Computed values

formula	symmetry	case	method	remark	result
first-order saddle point on the gas-phase ligand-exchange pathway from TiCl₄ + Si₂H₆ to TiHCl₃ + SiH₃SiH₂Cl	-	on the singlet potential energy surface	ωB97X-D3(BJ)	-	magnitude of the imaginary frequency 248 cm-1; Ti-Si distance (additional bond between the two reactants) 3.13 Å; Ti-Si Mayer bond order (additional bond between the two reactants) 0.21; total Hirshfeld charge on the first reactant's atoms 0.01 e
SiMe3Cl adsorbed on hydroxylated monoclinic HfO2(-111), with 2.3 terminal OH and 2.3 bridging OH per nm²	-	coverage 0.76 per nm², reacted: split into SiC3H9 (on O) and Cl (on Hf), 1 Si-Cl bond opened	r²SCAN+rVV10	not checked against measurements; other products may be lower	reactive adsorption energy from the gas (negative if exothermic) -1.88 eV
anatase TiO₂	I4₁/amd	Ru-on-Ti substitution	r²SCAN with HSE06 band edges	less sure for a partly filled d or f shell; the host's gap is unsure	transition level above valence band (+4/+3) 0.67 eV; transition level below conduction band (+4/+3) 2.96 eV; transition level above valence band (+1/0) 2.44 eV; transition level below conduction band (+1/0) 1.19 eV; transition level above valence band (0/-1) 3.00 eV; transition level below conduction band (0/-1) 0.63 eV
amorphous In-Ga-Zn oxide (In:Ga:Zn = 2:1:1)	-	H on metal at an O vacancy holding one H (charge +1)	LAK on r²SCAN geometries	such values missed their lab check, which had only other elements; a learned potential made the glass; some sites include a lasting rearrangement of the glass	size of the quadrupole coupling C_Q of ²H (mean over the 4 sites where it's bonded to 2 In and 1 Zn) 0.032 MHz; size of the quadrupole coupling C_Q of ²H (mean over the 3 sites where it's bonded to 1 In and 1 Ga) 0.065 MHz